When the (11-20) surface of In2GaP2As (space group P3m1) (6.2 Å film) is calculated with DFT (PBEsol), the EA is 4.71 eV.
We ran RPBE on a (112̄0)-oriented surface of ZnLa₂P₂Te (space group P6̄m2) (9.2 Å thick layer) and found that its EA is 3.04 eV.
When the (100) surface of K5Cl3Br2 (space group C2/m) (13.3 Å film) is calculated with DFT (PBE), the EA is 2.53 eV.
We ran HSE06@PBE on a (110)-oriented surface of BPC₂ (space group P222₁) (5.7 Å thick layer) and found that its EA is 4.24 eV.
We ran DFT (PBEsol) on the (11-20) surface of Cd2SSe (space group P3m1) (8.4 Å film) and found that its EA is 4.26 eV.
When the (010) surface of Sb4Se3Te3 (space group C2/m) (8.3 Å film) is calculated with rSCAN, the EA is 4.07 eV.
We ran DFT (r2SCAN) on a (010)-oriented surface of RbInBr₄ (space group P2₁/c) (10.8 Å thick layer) and found that its EA is 4.22 eV.
We ran DFT (r2SCAN) on the (11-20) surface of LiCuClBr (space group P3m1) (9.7 Å film) and found that its EA is 2.79 eV.
When a (100)-oriented surface of Ta₂O₅ (tantala) (space group Pmmn) (9.6 Å thick layer) is calculated with HSE06@PBE, the EA is 3.11 eV. Experiment gives Ta2O5 (phase not stated) an electron affinity of 3.3 eV.
When a (112̄0)-oriented surface of In₂AlNP₂ (space group P3m1) (7.7 Å thick layer) is calculated with PBEsol+D3(BJ), the EA is 4.29 eV.
When the (11-20) surface of Hg2AsI (space group R3m) (9.0 Å film) is calculated with PBE+D3, the EA is 3.73 eV.
We ran SCAN on a free-standing 2D crystal of Sb₂S₃ (antimony sulfide) (space group R3̄m) (3 ML) and found that its EA is 5.14 eV.